tetragonal AgO₄I [I-42m]; PBE+D3(BJ); unit cell dimension a: 5.211 Å; ρ: 5.138 g/cm3; vs experiment: AgO4I (I41/a): density = 5.57 g/cm³
Ni8CN [P4/mmm]; DFT-PBEsol; unit cell dimension a: 3.681 Å; unit cell dimension c: 7.351 Å; ρ: 8.263 g/cm3; mean distance to the closest neighbouring atom: 1.985 Å
cubic NbTaLi₂O₆ [Fm-3m], at 2.5 GPa; DFT (r2SCAN); unit cell dimension a: 7.835 Å; ρ: 5.300 g/cm3; mean distance to the closest neighbouring atom: 2.120 Å; minimum distance from Li to its nearest neighbors: 2.770 Å; longest Li bond length in the first coordination shell: 2.770 Å; (V − V_0)/V_0: -1.157 %
Heusler FeCo₂Si; DFT (LDA); unit cell dimension a: 5.489 Å; ρ: 8.104 g/cm3; mean distance to the closest neighbouring atom: 2.377 Å; vs experiment: a = 5.64 Å (Heusler)
AuSn8Sb [C222], +1.5% biaxial strain in the (001) plane; DFT-PBE; unit cell dimension a: 6.768 Å; cell length b: 12.70 Å; unit cell dimension c: 6.684 Å; ρ: 7.334 g/cm3; mean distance to the closest neighbouring atom: 2.963 Å; minimum distance from Au to its nearest neighbors: 2.939 Å
hexagonal RbF [P6₃/mmc]; DFT-PBE; unit cell dimension a: 4.807 Å; unit cell dimension c: 5.700 Å; ρ: 3.042 g/cm3; mean distance to the closest neighbouring atom: 2.775 Å; vs experiment: RbF (halite type, Fm-3m): density = 3.86 g/cm³
CuCrAsI [R3m], +2% biaxial strain in the (0001) plane; DFT-PBE; unit cell dimension a: 3.988 Å; unit cell dimension c: 20.29 Å; ρ: 5.658 g/cm3; mean distance to the closest neighbouring atom: 2.459 Å; minimum distance from I to its nearest neighbors: 2.678 Å; longest I bond length in the first coordination shell: 2.678 Å
rhombohedral SnGe₃ [R3m]; DFT-PBEsol; unit cell dimension a: 4.174 Å; unit cell dimension c: 20.49 Å; ρ: 5.423 g/cm3; mean distance to the closest neighbouring atom: 2.511 Å; minimum distance from Sn to its nearest neighbors: 2.594 Å; longest Sn bond length in the first coordination shell: 2.646 Å
ferroelectric orthorhombic HfO₂, -1.5% biaxial strain in the (001) plane; DFT-PBEsol; unit cell dimension a: 5.127 Å; cell length b: 4.923 Å; unit cell dimension c: 5.072 Å; ρ: 10.92 g/cm3; mean distance to the closest neighbouring atom: 2.041 Å; minimum distance from Hf to its nearest neighbors: 2.011 Å; vs experiment: unstrained HfO2 (tetragonal, P42/nmc): density = 10 g/cm³ (high-temperature form)
monoclinic ZnMgO₂ [Pm], -1% biaxial strain in the (010) plane; DFT-PBEsol; unit cell dimension a: 5.577 Å; cell length b: 3.304 Å; unit cell dimension c: 10.20 Å; ρ: 4.299 g/cm3; mean distance to the closest neighbouring atom: 1.964 Å; minimum distance from Zn to its nearest neighbors: 1.963 Å
orthorhombic Ni₂Pt₃MnFe₂ [Cmmm]; DFT-PBEsol; unit cell dimension a: 7.285 Å; cell length b: 7.487 Å; unit cell dimension c: 3.764 Å; ρ: 14.06 g/cm3; mean distance to the closest neighbouring atom: 2.588 Å
CaV3Rh4O12 [Im-3]; PBE+U; unit cell dimension a: 7.598 Å
trigonal Zn₂HgSeTe₂ [P3m1]; DFT-PBEsol; unit cell dimension a: 4.293 Å; unit cell dimension c: 10.59 Å; ρ: 6.537 g/cm3; mean distance to the closest neighbouring atom: 2.578 Å
rhombohedral Ga₅Ni₉Y₄ [R-3m]; DFT-PBE; unit cell dimension a: 5.203 Å; unit cell dimension c: 35.36 Å
monoclinic Ti₃Ta₄C₇ [Cm], -1% biaxial strain in the (001) plane; DFT-PBEsol; unit cell dimension a: 13.38 Å; cell length b: 3.076 Å; unit cell dimension c: 7.628 Å; ρ: 10.84 g/cm3; mean distance to the closest neighbouring atom: 2.151 Å; minimum distance from C to its nearest neighbors: 2.120 Å
orthorhombic ReMo₃S₈ [Pmm2], -0.8% biaxial strain in the (010) plane; r2SCAN+D3(BJ); unit cell dimension a: 3.138 Å; cell length b: 12.33 Å; unit cell dimension c: 5.457 Å; ρ: 5.744 g/cm3; mean distance to the closest neighbouring atom: 2.387 Å; minimum distance from Re to its nearest neighbors: 2.361 Å